Simulation summary

With HSE06 on r2SCAN+rVV10 geometries, we obtain for Ta-doped HfS₂ (P3̅m1), 11.1% Ta_Hf, 1.7×10²¹ cm⁻³ (layered crystal in bulk form, neutral dopant superlattice, r2SCAN+rVV10 cell parameters of the undoped host, SOC excluded) (remark: not checked against measurements; its carriers are neither clearly free nor bound) an average energy above EV of the second-lowest majority-spin Ta d-derived level in the CB of 2.13 eV, a bottom of the second-lowest Ta d level in the conduction band in the majority-spin channel, referenced to the valence band maximum of 2.13 eV, an upper edge of the second-lowest majority-spin Ta d resonance in the conduction band relative to the VBM of 2.13 eV, a filling of the second-lowest majority-channel Ta d resonance in the conduction band of 0.0 % and a second-lowest majority-spin Ta d conduction-band level weight on Ta of 48 %.